Simulation summary

HSE06+SOC predicts that negative charge carriers (e⁻) in Ti$_2$SrO$_5$ (C2) has a thermoelectric power at 600 K and a carrier density of 1e+18 cm⁻³ of -596 μV/K, a thermoelectric power at 600 K and a carrier density of 1e+19 cm⁻³ of -398 μV/K, a thermoelectric power at 600 K and a carrier density of 1e+20 cm⁻³ of -208 μV/K and a thermoelectric power at 600 K and a carrier density of 1e+21 cm⁻³ of -67 μV/K. r2SCAN+U gives PtNiO$_4$ (Cmmm) (evaluated at temperature T = 600 K) a cubic-to-harmonic force ratio in percent at classical thermal displacements of 18, a four-phonon scattering as a percentage of all scattering of heat-carrying phonons of 11 and a percentage of κ$_{lat}$ carried by phonon coherences of 1.